Simulation summary

[DFT (PBEsol)] beta-AgAlO2, point defect Co_Ag, on 1 of 8 sublattice sites: substitutional energy = 0.86 eV